DFT results

NiRhF6 (space group R-3, rhombohedral), Pt-on-Ni substitution, 1 in every 4 substituted
functional: r2SCAN meta-GGA
net spin moment of the cell: 8 μB
largest spin moment on one atom: 1.816 μB